Calculated properties

We ran rev-vdW-DF2//r²SCAN+rVV10 on the reaction Ru(tmm)(CO)3 → C7H5O3Ru* + H* (by C-H scission, and then H2O leaves to the gas; Ru(tmm)(CO)3 = tricarbonyl(trimethylenemethane)ruthenium) at a full inhibitor layer of 3-hexyne (bound by hexyne + H* → C6H11*; 2.8 per nm²), less one molecule per cell, on wurtzite-structure (B4) CoO(0001) with 5.7 bridging OH per nm², standing in for the native oxide of cobalt (cell footprint 1.40 nm²) (remark: not checked against measurements; from a constrained structure, not a true saddle; the highest top is that of the by-product's leaving; the true top may be higher; this method nearly closes the oxide's gap) and found that its transition-state energy (relative to the separated reactants) is 1.27 eV, its activation barrier (from the adsorbed state) is 1.74 eV and its energy of an earlier top, at which the bonds change (relative to the separated reactants) is 0.51 eV.
We ran HSE06-D3(BJ)//r²SCAN+rVV10 on the reaction [C8H17O3P]H* + MoCl5 → [C8H17O3P]MoCl4* + HCl at a full inhibitor layer of octylphosphonic acid (bound by OctPO3H2 + OH* → PC8H18O3* + H2O; 4.1 per nm²), less one molecule per cell, on a-SiO2 with a surface OH coverage of 4.1 per nm² (cell footprint 1.45 nm²) (remark: not checked against measurements; from a constrained structure, not a true saddle; one patch of a glass that a learned potential made; the products lie above the transition state; the reference layer relaxed to a lower form; the slab has a lower form) and found that its transition-state energy (relative to the separated reactants) is 0.49 eV.
We ran r²SCAN+rVV10 on the reaction [C6H6N]* + ZrCl4 → Cl* + [C6H6N]ZrCl3 at a full inhibitor layer of aniline (bound by aniline + OH* → C6H6N* + H2O; 4.2 per nm²) on a-HfO2 with a surface OH coverage of 6.7 per nm² (cell footprint 1.19 nm²) (remark: not checked against measurements; one patch of a glass that a learned potential made) and found that its transition-state energy (relative to the separated reactants) is 0.63 eV, its activation barrier (from the adsorbed state) is 1.27 eV, its reaction energy (from the separated reactants to the adsorbed products) is -0.91 eV and its reaction energy (from the separated reactants to the separated products) is 0.04 eV.
When the reaction Ru(tmm)(CO)3 → Ru(tmm)(CO)2* + CO (Ru(tmm)(CO)3 = tricarbonyl(trimethylenemethane)ruthenium) at a full inhibitor layer of (dimethylamino)trimethylsilane (bound by SiMe3(NMe2) + H* → SiC3H9* + C2H7N; 2.3 per nm²) on hydroxylated rutile SnO2(110), with 4.7 terminal OH and 4.7 bridging OH per nm² (1.29 nm² cell) is calculated with HSE06-D3(BJ)//r²SCAN+rVV10 (remark: not checked against measurements; from a constrained structure, not a true saddle; its electronic state is in doubt; sensitive to the slab's thickness), the transition-state energy (relative to the separated reactants) is 4.58 eV, the activation barrier (from the adsorbed state) is 5.03 eV and the shift of the transition-state energy by the inhibitor (inhibited less uninhibited surface, each at its best site) is 3.52 eV.